Calculated properties

crystal & symmetry & system & theory & remark & substitution energy [eV] \\
\hline
La$_2$IrGe$_3$ & P6/mmm, no. 191 & substitutional copper on the iridium site, substituted fraction x = 1/4 & HSE & - & 0.7 \\
Nb$_2$AlC MAX phase & - & substitutional lutetium on the niobium site, substituted fraction x = 1/16 & GGA-PBEsol & - & 0.4 \\
MgLaIr2Ge2 & P-3m1 & Ba substituting for La, 1 in 6 & GGA-PBEsol & doubtful & 1.2 \\
Ca$_2$Pt$_7$GaP$_3$ & F222, no. 22 & substitutional selenium on the phosphorus site (4-fold site), substituted fraction x = 1/12 & r²SCAN & - & 0.7 \\
Hf5Se9Te & P3m1 & Cl substituting for Se (site 1 of 9), 1 in 27 & r²SCAN & doubtful: it includes the strain energy of another functional's geometry & -0.2 \\
Ti$_2$WNi & Fm-3m, no. 225 & substitutional molybdenum on the titanium site, substituted fraction x = 1/16 & r²SCAN & - & 0.5 \\
Ba$_2$ZnBi$_2$ & Cmc2$_1$, no. 36 & substitutional tin on the bismuth site (8-fold site), substituted fraction x = 1/12 & r²SCAN & - & 1.1 \\
tetragonal Cu$_3$AsS$_4$ & - & substitutional palladium on the copper site (site 1 of 2), substituted fraction x = 1/15 & r²SCAN & - & 0.7 \\
Ba$_2$Ta$_5$O$_9$ & P4/mmm, no. 123 & substitutional sulfur on the oxygen site (site 1 of 4), substituted fraction x = 1/18 & TM & doubtful: it includes the strain energy of another functional's geometry & 5.3 \\
kesterite CZTS & - & substitutional lutetium on the tin site, substituted fraction x = 1/4 & GGA-PBEsol & - & -2.7 \\
Zr$_3$Au$_2$Al & Fd-3m, no. 227 & substitutional copper on the gold site, substituted fraction x = 1/8 & HSE & doubtful: it includes the strain energy of another functional's geometry & 0.7 \\
RuCo2PtAl4 & C2/m & Zn substituting for Co, 1 in 8 & r²SCAN & doubtful & 0.8 \\
CaZn$_3$Ga & I4mm, no. 107 & substitutional mercury on the gallium site, substituted fraction x = 1/5 & r2SCAN+D3(BJ)-ATM+SOC & doubtful: it includes the strain energy of another functional's geometry & 0.2 \\
stannite-type silver zinc tin sulfide & - & substitutional niobium on the silver site, substituted fraction x = 1/10 & GGA-PBEsol & doubtful & 0.1 \\
rhombohedral arsenic telluride & - & substitutional beryllium on the tellurium site (6-fold site), substituted fraction x = 1/21 & SevenNet-l3i5+D3(BJ) (machine-learned potential) & - & 1.2 \\
CdSnAsSb & Cc, no. 9 & substitutional zinc on the cadmium site, substituted fraction x = 1/8 & r²SCAN & - & -0.1 \\
chalcopyrite cadmium germanium arsenide & - & substitutional gold on the germanium site, substituted fraction x = 1/8 & PET-MAD-S 1.6 (machine-learned potential) & - & 1.5 \\
NbIr & P4/mmm, no. 123 & substitutional indium on the niobium site, substituted fraction x = 1/16 & r²SCAN & - & 1.0 \\
Pb$_3$SnS$_4$ & Pmn2$_1$, no. 31 & substitutional selenium on the sulfur site (site 2 of 3), substituted fraction x = 1/16 & HSE & doubtful: it includes the strain energy of another functional's geometry & 0.0 \\
Ba3SrPt & R-3m & La substituting for Sr, 1 in 7 & SevenNet-l3i5 (machine-learned potential) & - & 0.8 \\
Nb$_4$O$_5$ & P4$_2$/nmc, no. 137 & substitutional bismuth on the niobium site, substituted fraction x = 1/16 & HSE & doubtful: it includes the strain energy of another functional's geometry & 5.3 \\
La$_3$NbO$_7$ & Cmcm, no. 63 & substitutional iridium on the niobium site, substituted fraction x = 1/4 & r2SCAN+D3(BJ) & doubtful: it includes the strain energy of another functional's geometry & 8.0 \\
Ti4Ni2O & Fd-3m & Mn substituting for Ni, 1 in 8 & HSE & doubtful & 1.5 \\
face-centered cubic gold & - & substitutional zirconium, substituted fraction x = 1/27 & vdW-DF2 & doubtful: it includes the strain energy of another functional's geometry & -1.4 \\
Mg$_2$YPd$_5$ & I4/mmm, no. 139 & substitutional tin on the magnesium site, substituted fraction x = 1/8 & SevenNet-0 (machine-learned potential) & - & 0.3 \\
BaCd2 & Imma & La substituting for Ba, 1 in 8 & r²SCAN & - & 0.1 \\
wurtzite cadmium selenide & - & substitutional chromium on the cadmium site, substituted fraction x = 1/18 & GGA-PBEsol & - & 1.6 \\
PdAl$_4$Si & R-3m, no. 166 & substitutional germanium on the aluminum site (4-fold site), substituted fraction x = 1/16 & GGA-PBEsol & doubtful & 0.2 \\
B$_7$P$_2$As$_3$Sb$_2$ & R3m, no. 160 & substitutional nickel on the boron site (next to 1 As and 3 P), substituted fraction x = 1/28 & MS-B86bl & doubtful: it includes the strain energy of another functional's geometry & 1.2 \\
PtIn2 & Fm-3m & Co substituting for Pt, 1 in 8 & PET-OMat-S (machine-learned potential) & - & 1.8 \\
Nb$_3$S$_4$ & P-3m1, no. 164 & substitutional zirconium on the niobium site (site 1 of 2), substituted fraction x = 1/12 & r²SCAN & doubtful: it includes the strain energy of another functional's geometry & -1.4 \\
Mg$_4$CuIn & C2/c, no. 15 & substitutional tin on the magnesium site (13-fold site), substituted fraction x = 1/16 & r2SCAN+rVV10 & - & 0.2 \\